Formula	System	Functional	Remark	Surface distortion energy [eV]	Adsorbate strain energy (distortion/interaction analysis) [eV]	Interaction energy of the deformed adsorbate and surface [eV]	non-local van der Waals contribution to the adsorption energy [eV]
MgCp2 adsorbed on bare GaN(10-10)	coverage 1.01 per nm², intact	r²SCAN+rVV10	partly dissociated, with a bond stretched by over 18%	1.08	3.00	-7.09	-0.79